| Crystal | Space group | Case | Theory | Result |
|---|---|---|---|---|
| CuPtAsS2 | Cmc21 | -1.2% uniaxial strain along [010] | r2SCAN meta-GGA | ΔE vs. the undeformed cell 0.942 meV/atom; uniaxial normal stress (compression negative) -1.493 GPa |
| AlNiLa2O6 | P4/mmm | - | SCAN | net spin moment 0.10 μ_B/atom |